Simulation summary

According to GGA-PBEsol, AgInCl4 (I-4) (at 1.5 GPa) (remark: without LO-TO splitting) has a highest zone-center phonon frequency of 315 cm⁻¹.

According to r²SCAN, TaMoW8 intermetallic (P-1) (remark: without LO-TO splitting) has a highest zone-center phonon frequency of 256 cm⁻¹.

According to LAK, YSc2In2N5 (I4/mmm) (remark: doubtful: it includes the strain energy of another functional's geometry) has a formation energy of -1.15 eV per atom.

At the LDA level, Cs5AuO2Te (P4/mmm) shows a computed smallest direct gap of 1.144 eV.

At the r2SCAN+rVV10 level, CaHfCu2 intermetallic (P4/mmm) shows a formation energy of -0.06 eV per atom.

According to SCAN0, SnPtS4 (tin platinum sulfide) (P-3m1) (+4.5% [1-100] uniaxial strain) has a computed smallest direct gap of 2.847 eV.

At the HSE level, Pb6SiO8 (F-43m) (cell parameters taken from Sn6SiO8) shows an onset of strong absorption (10 per μm) of 3.976 eV, a reflectance at 589 nm of 14.52 %, a refractive index at 589 nm of 2.231, an extinction coefficient at 589 nm of 0.000, a refractive index at 193 nm of 1.769 and an extinction coefficient at 193 nm of 1.476.

According to GGA-PBEsol, SnCd2ZnO4 (tin cadmium zinc oxide) (Imma) has a lowest optical phonon at the zone centre (negative if imaginary) of -102.8 cm⁻¹.

At the GGA-PBEsol level, Ca2AuO2Br (R-3m) shows a computed band gap of 2.77 eV.

According to r²SCAN, Sc2AlN3 (Immm) (at 6 GPa) has a volume of 10.2 Å³ per atom.

At the r2SCAN+D3(BJ)-ATM level, thenardite-type Cd2SiO4 shows a computed band gap of 2.21 eV.

According to rVV10, HfZr2S2Se4 (P3m1) (under 6 GPa pressure) has a lowest optical phonon at the zone centre (negative if imaginary) of 34.74 cm⁻¹.

According to HSE12, Mg2RuGa3 intermetallic (R-3m) has a density of states within about 0.2 eV of the Fermi level of 0.255 states/eV per atom.

According to r²SCAN, ordered In0.4Ga0.6P0.6As0.4 (R3m) (+1.5% (11-20) biaxial strain) has a lowest optical phonon at the zone centre (negative if imaginary) of 40.34 cm⁻¹.

At the B1WC level, Ga3InP3Sb (Amm2) shows a computed smallest direct gap of 1.083 eV.

At the r²SCAN level, WO3 (tungsten oxide) (Pm-3m) shows a lowest optical phonon at the zone centre (negative if imaginary) of -301.6 cm⁻¹.

According to MS-PBEl, Pb2LaS3 (lead lanthanum sulfide) (P-3m1) has a volume of 28.3 Å³ per atom.

At the evGW@r2SCAN level, Ca3NBi (P63/mmc) shows a computed band gap of 0.92 eV.

At the PET-MAD-S 1.6 (machine-learned potential) level, zinc-blende ZnSe shows a mean lattice thermal conductivity at 300 K of 21.46 W/(m K) and a mean lattice thermal conductivity at 300 K with a single isotope of each element of 22.90 W/(m K). Experimentally, it has a thermal conductivity of 18 W/(m K) (cubic, single crystal).

According to GGA-PBEsol, AlTaO4 (aluminum tantalum oxide) (I41/a) has a formation energy of -2.95 eV per atom.

At the MACE-MPA-0 (machine-learned potential) level, BaSrPtGa intermetallic (R3m) shows a formation energy of -0.66 eV per atom.

According to vdW-DF-cx, CdZn2S3 (cadmium zinc sulfide) (I-4m2) (+1.5% (001) biaxial strain) has a volume of 21.9 Å³ per atom.

According to r²SCAN, thortveitite-type In2Ge2O7 (C2/m) (+3.6% shear strain between [100] and [010]) has an energy relative to the unstrained cell of 2.652 meV/atom and a shear stress of 1.818 GPa.

At the PBEsol+D3 level, CsRbKP (cesium rubidium potassium phosphide) (F-43m) shows a volume of 33.0 Å³ per atom.